r2SCAN predicts that Pd5Al2 (space group C2/c) has an avg. NN distance at the Pd site (12 neighbors) of 2.782 Å.

PBEsol predicts that PdPt5 (space group C2/m) has an avg. NN distance at the Pd site (12 neighbors) of 2.761 Å.

r2SCAN predicts that Fe2CoPd3 (space group P2/m) has an avg. NN distance at the Pd site (12 neighbors) of 2.679 Å.

PBEsol gives Pd4CoIr7 (space group C2) an avg. NN distance at the Pd site (12 neighbors) of 2.706 Å.

r2SCAN gives TaPd6Ni2 (space group C2/m) an avg. NN distance at the Pd site (12 neighbors) of 2.727 Å.

PBEsol predicts that WCo4Pd4 (space group Cm) has an avg. NN distance at the Pd site (12 neighbors) of 2.651 Å.

PBEsol gives PdNi5 (space group C2/m) an avg. NN distance at the Pd site (12 neighbors) of 2.546 Å.

r2SCAN gives Y2CoIr2Pd (space group C2/m) (remark: not the ground state) an avg. NN distance at the Pd site (12 neighbors) of 2.887 Å.

PBEsol gives MnCoPd2Ni2 (space group P2/m) an avg. NN distance at the Pd site (12 neighbors) of 2.609 Å.

PBEsol predicts that Fe2Co7Pd3 (space group Cm) has an avg. NN distance at the Pd site (12 neighbors) of 2.610 Å.

PBEsol predicts that Fe2Pd5Ni3 (space group C2/m) has an avg. NN distance at the Pd site (12 neighbors) of 2.642 Å.